Within rVV10, a free-standing 2D crystal of PtSe4 in P21/c, No. 14 (layer count 1) is found to have a cleavage energy of 0.47 J/m². Within rMS-RPBEl, KAuC2 in P42/mmc, No. 131 (remark: doubtful) is found to have a hole mass (harmonic mean over directions) of 0.720 m_e. Within mBEEF, a free-standing 2D crystal of Hf3S2SeTe3 in R3, No. 146 (2L) is found to have an electron affinity of 4.90 eV. Within optB88-vdW, Sr3In4Ga2 (010) in C2/m, No. 12 (4.9-Å-thick slab) (remark: doubtful: it includes the strain energy of another functional's geometry) is found to have a surface energy of 0.72 J/m². Within hybrid DFT (HSE06), Hf5MoRu4 (110) in P4/mmm, No. 123 (9.1-Å-thick slab) is found to have a density of states within about 0.2 eV of the Fermi level of 0.567 states/eV per atom. Ag incorporated on the Mg sublattice (site 1 of 2) in MgCdTe2 in R3m, No. 160 (on 1 of 8 sublattice sites) was studied in DFT (PBEsol), where its substitution energy equals 2.33 eV. Cu2SbTe3 (010) in Cc, No. 9 (7.3-Å-thick slab) was studied in hybrid DFT (HSE06), where its work function equals 5.32 eV. K incorporated on the Sr sublattice in Sr2ScPd7P3 in I-4m2, No. 119 (on 1 of 4 sublattice sites) was studied in PET-OMat-S (machine-learned potential), where its substitution energy equals 2.09 eV. Within vdW-DF-cx, SrAgIn in P-62m, No. 189 is found to have a density of states within about 0.2 eV of the Fermi level of 0.600 states/eV per atom. Within DFT (PBEsol), a neutral Zr-on-Co antisite (site 1 of 4) in Zr3Co8Ni in Cm, No. 8 (cell size N_atoms = 36) (remark: doubtful: it relaxed to a cell whose proportions differ from the given one's by over 8%) is found to have a density of states within about 0.4 eV of the Fermi level of 1.317 states/eV per atom, a spin polarisation near the Fermi level of -30.59 %, a net spin moment of the cell of 12.78 μB and a largest spin moment on one atom of 0.853 μB. A neutral K vacancy defect in KLaO2 in P63/mmc, No. 194 (cell size N_atoms = 32) was studied in DFT (PBEsol), where its net spin moment of the cell equals 0.999 μB and its largest spin moment on one atom equals 0.078 μB. Within r²SCAN+rVV10, a free-standing 2D crystal of Bi2SSeI2 in Pm, No. 6 (2L) (remark: doubtful) is found to have an electron affinity of 4.44 eV. Within DFT (r2SCAN), a neutral Sb vacancy defect (site 4 of 4) in InGa3Sb4 in P3m1, No. 156 (vs. pure elements, 32 atoms/cell) (remark: doubtful) is found to have a formation energy of 2.11 eV. Within MACE-MPA-0 (machine-learned potential), a neutral O vacancy in SnSiO3 in R-3 (30-atom cell, from the pure elements) is found to have a formation energy of 4.97 eV. A neutral Fe-on-Ga antisite (next to 5 Fe, 5 Ga and 2 Sc) in ScFe5Ga7 in Imm2, No. 44 (cell size N_atoms = 26) was studied in hybrid DFT (HSE06), where its density of states within about 0.4 eV of the Fermi level equals 0.304 states/eV per atom, its spin polarisation near the Fermi level equals -19.14 %, its net spin moment of the cell equals 28.29 μB and its largest spin moment on one atom equals 3.073 μB. A neutral Te vacancy defect (site 2 of 2) in BaPdTe in P-6m2, No. 187 (vs. pure elements, 36 atoms/cell) was studied in hybrid DFT (HSE06) (remark: doubtful: it includes the strain energy of another functional's geometry), where its formation energy equals 4.39 eV. A free-standing 2D crystal of VNICl3 in P-1, No. 2 (2L) was studied in rVV10, where its electron affinity equals 5.62 eV. Within OFR2, GaIn3Sb2PAs in Pm, No. 6 (remark: doubtful: it includes the strain energy of another functional's geometry) is found to have an energy of mixing from GaIn3P3As and GaIn3Sb3As in the Pm structure of 24.63 meV/atom. Within DFT (LDA), Nb substituting for Ta (site 2 of 2) in Ta2WMoO11 in R3m (1 in 4) (remark: doubtful: it includes the strain energy of another functional's geometry) is found to have a substitution energy of 1.26 eV. B2 BeCu (110) (9.4-Å-thick slab) was studied in DFT (r2SCAN), where its density of states within about 0.2 eV of the Fermi level equals 0.252 states/eV per atom. AlGa5Si6P6 in Cm was studied in DFT (r2SCAN), where its hole mass (harmonic mean over directions) equals 0.283 m_e and its energy of mixing from AlSiP and GaSiP in the R3m structure equals -2.656 meV/atom. A neutral S self-interstitial in Mn2Cr3AlS8 in R-3m, No. 166 (cell size N_atoms = 28) was studied in DFT (PBEsol), where its net spin moment of the cell equals 2 μB and its largest spin moment on one atom equals 3.894 μB. Within DFT (PBEsol), Au2InSn in Pmmn is found to have a volume of 22.1 Å³ per atom. Neutral H at an interstitial site in K2Mn3S4 in P2/c, No. 13 (cell size N_atoms = 36) was studied in r²SCANh (remark: not the ground state), where its calculated widest gap near the Fermi level equals 1.626 eV, its calculated gap between filled and empty levels equals 1.626 eV, its net spin moment of the cell equals 59 μB and its largest spin moment on one atom equals 4.462 μB. Sc incorporated on the In sublattice in InAl2BN4 in P-42m, No. 111 (on 1 of 8 sublattice sites) was studied in DFT (LDA) (remark: doubtful: it includes the strain energy of another functional's geometry), where its substitution energy equals -3.19 eV. Within DFT (PBEsol), BaSrNi4Zn6 in Amm2, No. 38 is found to have a volume of 17.0 Å³ per atom. Within rev-vdW-DF2, a neutral Pd-on-Ca antisite (16-fold site) in Ca3Pd7Ag2 in C2/m (36-atom cell) is found to have a density of states within about 0.4 eV of the Fermi level of 0.536 states/eV per atom. Within r²SCAN+D3(BJ)-ATM, Nb substituting for Zn in stannite Cu2ZnGeS4 in I-42m (1 in 5) is found to have a substitution energy of 1.58 eV. Within DFT (PBEsol), neutral Cu at an interstitial site in CsRhSe2 in R3m, No. 160 (cell size N_atoms = 28) (remark: doubtful: the moment doesn't fit the electron count, so bands are partly filled on this k-mesh) is found to have a net spin moment of the cell of 0.559 μB and a largest spin moment on one atom of 0.054 μB. Pb incorporated on the Sn sublattice (site 4 of 4) in Ag9Cu3Sn4 in Pm, No. 6 (on 1 of 8 sublattice sites) was studied in SCAN+rVV10 (remark: doubtful: it includes the strain energy of another functional's geometry), where its substitution energy equals 0.36 eV. Within DFT (PBEsol), InAl3BAs5 in R3m, No. 160 is found to have a lowest optical phonon at the zone centre (negative if imaginary) of 36.95 cm⁻¹. Cu incorporated on the Mg sublattice (site 2 of 2) in Mg5Zn3O8 in I4/mmm, No. 139 (on 1 of 10 sublattice sites) was studied in PBEsol+SOC, where its net spin moment of the cell equals 0.998 μB, its largest spin moment on one atom equals 0.553 μB and its largest orbital moment on one atom, in size equals 0.102 μB.